First-principles data

| crystal | space group | case | method | remark | result |
|---|---|---|---|---|---|
| diamond cubic Si | - | sulfur-bismuth pair (SSi–BiSi), q = +1 | r²SCAN | such values missed their lab check; one k-point can split like atoms by about 0.3 eV; the frozen core may make Si's shifts 10 to 20% too large | Si 2p core-electron binding energy shift ΔCEBE referenced to defect-free bulk (initial-state model, mean of 3 atoms at a distance of 2.6 Å from the defect centre) 1.18 eV; Si 2p core-electron binding energy shift ΔCEBE referenced to defect-free bulk (initial-state model, mean of 2 atoms at a distance of 3.7 Å from the defect centre) 0.23 eV; initial-state ΔEB(Si 2p), defective minus perfect crystal, for a single atom 3.8 Å from the defect centre (lower signed value of 2 site types there) 0.22 eV; initial-state Si 2p core-level binding energy shift relative to the pristine crystal, averaged over 5 atoms at 3.8 Å from the defect center (higher value of 2 inequivalent site types at that distance) 0.45 eV; Si 2p core-electron binding energy shift ΔCEBE referenced to defect-free bulk (initial-state model, mean of 3 atoms at a distance of 4.3 Å from the defect centre) 0.26 eV; Si 2p core-electron binding energy shift ΔCEBE referenced to defect-free bulk (initial-state model, mean of 3 atoms at a distance of 4.9 Å from the defect centre) 0.26 eV |
| monoclinic ZnGaInO₄ | P2/m | nitrogen-lithium pair (NO–LiZn), Ga and Zn ordered in rows, charge +1, spin 1/2, on the O site with 2 Ga and 2 Zn at a mean 2.03 Å, about C1 symmetry, nucleus: Ga with 3 O at 1.82 to 1.84 Å and 1 N at 1.90 Å, 1.9 Å from the atom with the most spin | r2SCAN on HSE06 geometries | this charge is never the stable one; the isotropic part lacks core polarization; in a test radical the isotropic part was over 25% off the all-electron value | A_iso(⁶⁹Ga) -65.0 MHz; axial hyperfine coupling constant b of ⁶⁹Ga (with A∥ = a + 2b) 2.76 MHz |